First-principles data

bimolecular surface step between Rh(acac)* and H* on Rh(100) that yields Rh* + Hacac*, Hacac: acetylacetone (enol), acac: acetylacetonate
functional: optB88-vdW//rev-vdW-DF2
remark: this method puts whole depositions too far uphill
ΔE of reaction with adsorbates at infinite separation: 0.05 eV

alpha-quartz SiO2, oxygen–silicon divacancy, global-minimum configuration found for each charge state
functional: r²SCAN
remark: depends on the cell's size; not checked against measurements
relaxation volume for q = -2, EF at the VBM: -60.0 Å3
relaxation volume ΔV_rel of the -2 charge state, Fermi energy at the conduction band edge: -89.9 Å3
gradient of formation energy against tensile biaxial strain, (001) plane, charge -2, p-type limit (EF at VBM): 267 meV/%
dE_f/dε for uniaxial stress ∥ [100] (ε > 0 in tension, q = -2, EF = E_VBM, min. over orientations): -33 meV/%
strain coefficient of the formation energy (tension positive) for uniaxial loading along [100] with free lateral relaxation, most positive over orientations, charge -2, Fermi level at EV: 327 meV/%

m-ZrO2, F-on-O substitution complexed with a Ti-on-Zr substitution, charge -1, spin 1, on the O site with 3 Zr at a mean 2.09 Å, about C1 symmetry, nucleus: Ti with 6 O at 2.14 to 2.29 Å and 1 F at 2.20 Å, part of the defect and with the most spin
functional: DD-PBE0 on HSE06 geometries
atomic spin population (Voronoi partitioning): 1.566 electrons

transition state of the gas-phase protolysis Ru(acac)3 + HI → Ru(acac)2I + Hacac, doublet path; Hacac: acetylacetone (enol), acac: acetylacetonate
functional: ωB97X-D3(BJ)
Ru···O separation in the bond undergoing cleavage: 2.10 Å
MBO of the breaking Ru–O bond: 0.55
H···I separation in the bond undergoing cleavage: 2.24 Å
MBO of the breaking H–I bond: 0.24
Ru···I separation in the nascent bond: 3.33 Å
Mayer bond order of the forming Ru-I bond: 0.36

reaction Zr(cyclo[C(CH3)CHCCHCH])* → Zr* + cyclo[C(CH3)CHCCHCH]* on Al-terminated D023-ZrAl3(110)
functional: r2SCAN+rVV10//rev-vdW-DF2
remark: this method puts whole depositions too far uphill
ΔE of reaction with adsorbates at infinite separation: 1.75 eV

MoS2, S PKA, 2H phase, CN = 3 (Mo), 150-atom supercell, T = 0 K, r2SCAN+rVV10 lattice parameters, v₀ ∥ [0.8 -1 0.2 -0.14], 60° from a bond axis, miss distance 1.4 Å to the S atom 2.8 Å ahead
functional: r2SCAN molecular dynamics
remark: not checked against measurements
threshold displacement energy for any permanent damage: 12.5 eV
displacement threshold energy Ed for creating a Frenkel pair of any atom: 12.5 eV

Pd at an W site in a-W64B20N16, mean across local environments, one per site
functional: PBEsol on r2SCAN geometries
remark: not checked against measurements; a learned potential made the glass
substitution energy relative to bulk Pd and bulk W: 0.44 eV

substitutional C on an O site with added H near the amorphous SiO2/amorphous InGaZnO4 interface, a-InGaZnO4 side of interface 2, d = 2.5 Å
functional: r²SCAN
remark: one site in one model; one charge is only metastable; the glass itself may hold the carrier; includes a wider rearrangement of the stack; its depth differs with its charge; the same calculation in HSE06 missed its lab check
Et − Ev (+1/0), a-InGaZnO4: 2.02 eV